transition-state theory on ωB97M-V//PBE0-D3(BJ) with Lindemann falloff gives the gas-phase reaction Hf(N(CH3)2)4 → HfH(N(CH3)2)3 + CH3NCH2 (remark: this method missed its lab check on main-group rates; the saddle lies below the separated products) a log10 of the rate constant in s⁻¹ at 300 °C in 100 Pa of N2 of -3.0. DD-RSH-CAM predicts that Na on Al's site in α-Al2O3 (R-3c) (remark: a further charge may be stable) has a most positive stable charge of 0.00 e and a q_min (lowest stable charge state) of -2 e. PBEsol + Landauer transport gives the Ir2Si-terminated MnP-type IrSi(101) / 7.3 F atoms per nm² / Ir2Si-terminated MnP-type IrSi(101) junction (listed from the bottom up, close-packed rows parallel, the two leads twinned) (remark: the same calculation in r2SCAN missed its lab check on sharp joins of pure metals; an idealized interface; may not be converged; a lower structure may exist) a resistance–area product (RA) of 8.79 fΩ m², a mean electron reflection probability of 69.4 % and a Landauer conductance per unit cross-sectional area of 0.07888 ×10¹⁵ S/m². r²SCAN+rVV10 gives polar orthorhombic ZrO2 (space group 29) with cation-site Ba at 3.12% and compensating O vacancies on 1.56% of the O sublattice (lattice-matched to the polar phase's (111) plane under -1% biaxial strain, own minimum-energy orientation, cation disorder from a single Zr31BaO63 SQS) (remark: not checked against measurements) a ΔE relative to the polar Pca2_1 film of 0.0 meV per formula unit. PBEsol gives the exchange of a solute Sn atom with a neighboring Ir vacancy in iridium (No. 225) (hop length 2.72 Å, hop vector (0, 0.5, 0.5) in units of the lattice vectors a, b, c) (remark: not checked against measurements) a saddle-point energy relative to the initial state of 0.76 eV. r²SCAN gives a Ga atom (neighbours O at 1.79, 1.89 and 1.90 Å; nearest metal Ga at 2.98 Å; 1.7 Å from the defect) with the most spin in its sphere at an O vacancy (charge +1; the missing O was bonded to 1 In, 1 Ga and 2 Zn; nearest metals Ga at 1.7 Å, In at 2.4 Å, Zn at 2.4 Å, Zn at 2.9 Å and Zn at 3.4 Å) in amorphous InGaZnO4 (cooled at 270 K/ps) (remark: not checked against measurements; a learned potential made the glass; the structure isn't a minimum in HSE06; this method's Ga and In couplings were 30 to 70% too small in two measured radicals; the isotropic part lacks core polarization; this form is never the stable one in HSE06) a ⁶⁹Ga isotropic hyperfine coupling constant of 1459 MHz, a principal hyperfine parameter Aii(⁶⁹Ga), smallest by absolute value of 1394 MHz, a ⁶⁹Ga hyperfine coupling Ayy (intermediate-magnitude principal value) of 1401 MHz and a ⁶⁹Ga hyperfine coupling Azz (largest-magnitude principal value) of 1580 MHz. B3LYP-D4/C-PCM with no outer waters predicts that the neutral complex [Ag(C2H4NO2)(H2O)3] in water (distorted seesaw, singlet, ligand bound by 1 amine N; ligand, in any protonation state: glycinate) has an O–H distance for the bond involving the most positive hydrogen atom of 0.972 Å, an E_ZPE of 369.8 kJ mol⁻¹ and a coordination number of silver of 4. r²SCAN+rVV10 gives Ta-doped nonpolar orthorhombic HfO2 (Pbcn) with 12.5% Ta and 3.12% compensating vacancies, both as fractions of the cation sites (fully relaxed Hf27Ta4O64 supercell, one special quasi-random structure) an average Bader charge of Ta of 3.03 e, an average Bader charge of Hf of 2.74 e and an average Bader charge of O of -1.34 e.